Task: estimate the r²SCAN result for Sc3InO in Pm-3m.
Answer: shear modulus 68 GPa and Young's modulus 168 GPa

Task: estimate the r²SCAN result for AlSiP in P3m1.
Answer: shear modulus 56 GPa and Young's modulus 139 GPa

Q: What does r²SCAN give for Hf2Te in P63/mmc?
A: The shear modulus is 66 GPa and the Young's modulus is 165 GPa.

Task: estimate the r²SCAN result for double perovskite WCdSr2O6 in P21/c, No. 14.
Answer: shear modulus 55 GPa and Young's modulus 146 GPa

Q: What does r²SCAN give for zircon-type scandium phosphate?
A: The shear modulus is 88 GPa and the Young's modulus is 226 GPa.

Task: estimate the r²SCAN result for NaPd4Zn8 in I4/mmm.
Answer: shear modulus 40 GPa and Young's modulus 104 GPa

Task: estimate the r²SCAN+rVV10 result for hexagonal Bi3CuTi2Zr3 in P63/mcm, No. 193.
Answer: shear modulus 69 GPa and Young's modulus 171 GPa

Task: estimate the r²SCAN result for orthorhombic SnHfO4 in Cmmm, No. 65.
Answer: shear modulus 104 GPa and Young's modulus 268 GPa

Q: What does r²SCAN give for InB3O6 in Ibam?
A: The shear modulus is 61 GPa and the Young's modulus is 162 GPa.

Q: What does r²SCAN give for rock-salt hafnium nitride in Fm-3m, No. 225?
A: The shear modulus is 166 GPa and the Young's modulus is 416 GPa.
Experiment gives it a shear modulus of 174 GPa (rock salt) and a Young's modulus of 411 GPa (rock salt).

Q: What does r²SCAN+rVV10 give for chalcopyrite AlGaAs2?
A: The shear modulus is 46 GPa and the Young's modulus is 115 GPa.

Q: What does r²SCAN+rVV10 give for monoclinic CuGe2As3 in Cc, No. 9?
A: The shear modulus is 43 GPa and the Young's modulus is 108 GPa.

Task: estimate the r²SCAN result for Ni6GaTe2 in I4mm.
Answer: shear modulus 49 GPa and Young's modulus 130 GPa

Task: estimate the r²SCAN result for orthorhombic TaHfN3 in Pnma, No. 62.
Answer: shear modulus 129 GPa and Young's modulus 335 GPa

Task: estimate the r²SCAN result for Hf3Pd2In3 in P-62m.
Answer: shear modulus 50 GPa and Young's modulus 132 GPa

Q: What does r²SCAN give for Co3Ni in P63/mmc?
A: The shear modulus is 114 GPa and the Young's modulus is 293 GPa.